First-principles data

EAM (force field) run on Al1 Ti8 (space group I4/mmm, #139) finished: elastic tensor component C44 = 65.70 GPa, ν (Hill average) = 0.311, aggregate compressional wave velocity V_P = 6.220 km/s, polycrystalline shear wave velocity = 3.258 km/s, Debye temperature derived from elastic moduli = 418.3 K
MACE-MPA-0 (machine-learned potential) run on Al1 Ca2 Zn3 (010) surface (space group Cm, #8), 8.9 Å film finished: surface energy γ = 0.9 J m-2
r²SCAN+D3(BJ) run on GaAl3N2P2 (space group P3m1), Zn substituting for Ga, 1 in 4 finished: substitution energy E_sub = 0.3 eV
r²SCAN run on LaSbP2 (space group Cm) (remark: doubtful) finished: calculated E_gap (HOMO-LUMO) = 0.074 eV
PBEsol+D3(BJ) run on As2 Ba1 Ge1 (space group I4̄2d, #122) finished: E_form = -0.6 eV/atom
r²SCAN run on Cu7 Pt5 (space group P3m1, #156), lithium-on-copper substitution (Li_Cu) (site 6 of 7), 4.76% Li finished: average DOS within approximately ±0.4 eV of the Fermi level = 0.478 states/eV per atom
r²SCAN+SOC run on BaAg2Bi2 (space group P4/nmm), (100) surface, 7.4 Å film finished: calculated E_g = 0.0 eV
MACE-MPA-0 (machine-learned potential) run on Mo1 Nb8 W2 (100) surface (space group C2/m, #12), 11.5 Å film finished: surface energy γ = 2.9 J m-2
r²SCAN run on Co4 Mn1 (space group I4/m, #87) finished: average volume per atom = 11 A^3/atom
rVV10 run on Nb1 S8 Se2 W4 (space group Cm, #8), isolated sheet, 1 layer finished: average DOS within approximately ±0.2 eV of the Fermi level = 0.280 states/eV per atom
LAK run on Mo1 Pt4 W1 (space group C2/m, #12) finished: average DOS within approximately ±0.4 eV of the Fermi level = 0.515 states/eV per atom
SevenNet-l3i5 (machine-learned potential) run on BaPtTeO6 (space group P312) finished: average volume per atom = 16 A^3/atom